Task: estimate the r²SCAN+rVV10 result for (In, V) co-doped rutile TiO2 with 1 In and 1 V on Ti sites in 16 formula units (lowest-energy configuration found, relaxed to zero stress, space group Cm) (remark: not checked against measurements).
Answer: O-projected weight of the valence band edge 0.97, fraction of V character at the bottom of the conduction band 0.59, fraction of Ti character at the bottom of the conduction band 0.24 and fraction of O character at the bottom of the conduction band 0.17

Q: What does r²SCAN+rVV10 give for B1 MgO in which 1 Mg atoms are replaced by Nb and 3 more by Li, in 16 formula units (lowest-total-energy arrangement found, relaxed lattice and positions, Fmm2) (remark: not checked against measurements)?
A: The O-projected weight of the valence band edge is 0.98, the fraction of Nb character at the bottom of the conduction band is 0.76 and the fraction of O character at the bottom of the conduction band is 0.22.

Task: estimate the r²SCAN+rVV10 result for Mg-substituted rocksalt SrO (2 Mg_Sr per 16-f.u. cell) (one SQS supercell relaxed to zero stress, Cm symmetry) (remark: not checked against measurements).
Answer: O-projected weight of the valence band edge 0.94, Sr-projected weight of the valence band edge 0.06 and fraction of Sr character at the bottom of the conduction band 0.97

Task: estimate the r²SCAN+rVV10 result for a (110) superlattice of perovskite BaTiO3 and BaSnO3 (1 and 1 cation planes in turn, stress-free, space group P4mm) (remark: not checked against measurements).
Answer: O-projected weight of the valence band edge 0.99, fraction of Ti character at the bottom of the conduction band 0.45, fraction of Sn character at the bottom of the conduction band 0.32 and fraction of O character at the bottom of the conduction band 0.23

Task: estimate the r²SCAN+rVV10 result for perovskite PbTiO3 ((111) film at +2% biaxial strain, space group Cm) (remark: not checked against measurements).
Answer: O-projected weight of the valence band edge 0.67, Pb-projected weight of the valence band edge 0.32, fraction of Ti character at the bottom of the conduction band 0.87, fraction of O character at the bottom of the conduction band 0.07 and fraction of Pb character at the bottom of the conduction band 0.06

Task: estimate the r²SCAN+rVV10 result for SrTiO3 (perovskite, 8 f.u. cell, 6 Ba in place of Sr, 6 Hf in place of Ti) (one SQS supercell relaxed to zero stress, Cm symmetry) (remark: not checked against measurements).
Answer: O-projected weight of the valence band edge 0.99, fraction of Ti character at the bottom of the conduction band 0.74, fraction of Hf character at the bottom of the conduction band 0.14 and fraction of O character at the bottom of the conduction band 0.10